DFT results

AM05 run on VGe2 (I4/mmm, tetragonal) finished: electronic DOS in a window of about ±0.4 eV centered on the Fermi energy = 0.484 states/eV per atom
HSE06 hybrid DFT run on FeRuGa (Pm, monoclinic) finished: electronic DOS in a window of about ±0.4 eV centered on the Fermi energy = 0.265 states/eV per atom, spin polarisation in the vicinity of the Fermi level = -32.60 %, maximum spin magnetic moment on a single atom = 3.534 μ_B
TM run on Ti3NbN (Pm-3m, cubic), neutral Nb interstitial (Nb_i), supercell of 35 atoms finished: electronic DOS in a window of about ±0.4 eV centered on the Fermi energy = 0.790 states/eV per atom
HSE06 hybrid DFT run on Sc4SnN2S (P-6m2, hexagonal), neutral antisite N on the S sublattice (N_S), supercell of 32 atoms finished: electronic DOS in a window of about ±0.4 eV centered on the Fermi energy = 0.273 states/eV per atom
WC run on MgSc2Sn2 (P4/mbm, tetragonal) finished: electronic DOS in a window of about ±0.4 eV centered on the Fermi energy = 0.526 states/eV per atom
HSE12s run on FeCo3Ni3 (P6_3/m, hexagonal), neutral antisite Ni on the Co sublattice (Ni_Co), supercell of 28 atoms (remark: doubtful: the cells may be in different spin or electronic states, so their differences needn't come from the stated change) finished: electronic DOS in a window of about ±0.4 eV centered on the Fermi energy = 0.233 states/eV per atom, spin polarisation in the vicinity of the Fermi level = -13.20 %, total spin moment ms of the cell = 47.74 μ_B, maximum spin magnetic moment on a single atom = 3.524 μ_B
DFT-LDA run on Mo3VS3Te5 (P1, triclinic), Bi-on-Mo substitution (Bi_Mo) (site 1 of 3), 1-in-6 replacement finished: electronic DOS in a window of about ±0.4 eV centered on the Fermi energy = 0.510 states/eV per atom
DFT (PBEsol) run on Fe5CoPt2 (I4/mmm) finished: electronic DOS in a window of about ±0.4 eV centered on the Fermi energy = 1.170 states/eV per atom, spin polarisation in the vicinity of the Fermi level = -26.55 %, maximum spin magnetic moment on a single atom = 2.636 μ_B